DFT results

Zr2IrAl3 (P6_3/mmc) / r2SCAN, with faces that a learned potential relaxed and DFT didn't / formation energy of a 5 nm particle, from slabs that a learned potential relaxed and DFT didn't: -0.559 eV per atom
Ba5Ga6O14 (Cmc2_1) / r2SCAN, with faces that a learned potential relaxed and DFT didn't / formation energy of a 5 nm particle, from slabs that a learned potential relaxed and DFT didn't: -2.379 eV per atom
AlS (P6_3/mmc), face: (2 1 3) / r2SCAN+rVV10, with faces that a learned potential relaxed and DFT didn't / formation energy of a 5 nm particle, from slabs that a learned potential relaxed and DFT didn't: -0.927 eV per atom
La2TiO5 (Pnma) / r2SCAN, with faces that a learned potential relaxed and DFT didn't / formation energy of a 5 nm particle, from slabs that a learned potential relaxed and DFT didn't: -3.548 eV per atom